First-principles data

formula  case  method  remark  total spin magnetisation in charge state +3 [μB]  smallest Ga-Ga interatomic distance across the vacant site (charge state +3) [Å]
an N vacancy near the interface of Al2SiO5 on GaN(0001)  1.5 Å into the GaN from interface 1, the Ga face, (0001), of GaN against Al2SiO5, at a site bonded to 4 Ga  HSE06  one site in one model; the defect moves or rebonds away from this site  0.00  3.19